(NO₂)B₂F₇ [C2/c] by r2SCAN+rVV10 → volume per atom 12.6 Å³/atom